Computed values

The (001) facet of Ca₂GaSnN (space group P2₁/m) was studied in r2SCAN+rVV10, where its work function equals 2.79 eV.

CuTiF₆ (copper(II) hexafluorotitanate) (space group P1̄) was studied in r2SCAN+U+rVV10, where its formation energy equals -2.97 eV per atom.

Within r2SCAN+U, YNiO₃ (yttrium nickelate) (space group P2₁/c) is found to have a bulk modulus of 191 GPa.

CdZn4Se5 (space group I-4m2) was studied in a fit to the RPA's screening (on r2SCAN's bands), where its inverse range of the screening equals 1.21 Å⁻¹.

Ni₇SnGe₁₂O₃₂ (space group Cm) was studied in r2SCAN+U, where its volume equals 10.6 Å³ per atom.

Within r2SCAN, the (001) facet of Mn₄FeGa (space group C2/m) is found to have an adsorption energy of O by r2SCAN of -1.38 eV, an adsorption energy of N by r2SCAN of -1.61 eV and an adsorption energy of N less that of O by r2SCAN of -0.227 eV.

Within r2SCAN, UFeZn₂ (space group P2₁/m) is found to have a bulk modulus of 100 GPa.

Within r2SCAN, Ba₂Cu₄ThO₈ (space group Cmmm) is found to have a density of 7.06 g/cm³, an energy above competing phases of 26 meV/atom, a cohesive energy of 5.23 eV/atom and a states at Fermi level of 0.15 per eV per atom.

A neutral vacancy on the Te sublattice in stannite Cu₂ZnGeTe₄ (Te-rich conditions) was studied in r2SCAN+rVV10, where its formation energy equals 2.12 eV.

The (0001) facet of ZnSn(BO₃)₂ (space group R3̄) was studied in r2SCAN+rVV10, where its ionization energy equals 6.49 eV.

Within r2SCAN, LiHf₃Rh₄ (space group P4/mmm) is found to have a shear modulus of 52 GPa and a Young's modulus of 140 GPa.

Pt₂Bi₃Se (space group P3̄m1) was studied in r2SCAN+rVV10, where its shear modulus equals 24 GPa and its Young's modulus equals 64 GPa.

The (111) surface of Ho4PdGa12 (space group Im-3m) was studied in PET-MAD, on structures that it relaxed and DFT didn't (remark: on (111), next to Ga, Ho and Pd), where its barrier to splitting gaseous N2 by a learned potential, which relaxed the structures equals 1.38 eV, its barrier to splitting adsorbed N2 by a learned potential, which relaxed the structures equals 1.86 eV and its transition-state energy for splitting N2 by a learned potential, which relaxed the structures equals 1.384 eV.

Sc₃IrO₇ (space group Pm) was studied in r2SCAN, where its largest atomic moment equals 0.81 μB and its magnetisation equals 0.00 T.

MgIn₂GeN₄ (space group I4̄2m) was studied in TASK, where its computed excess of the least direct gap over the band gap in TASK equals 0.00 eV.

Within r2SCAN, Sc3BC3 (space group C2/m) is found to have a volume of 12.3 Å³ per atom.